Zr2ScPt3Pd3In3 (Imm2)
functional: DFT (r2SCAN)
mean nearest-neighbour (NN) distance of zirconium for a coordination number of 8: 2.838 angstrom

Sc3Zr2TiCo6 (Cmmm)
functional: DFT (r2SCAN)
remark: doubtful
mean nearest-neighbour (NN) distance of zirconium for a coordination number of 8: 2.692 angstrom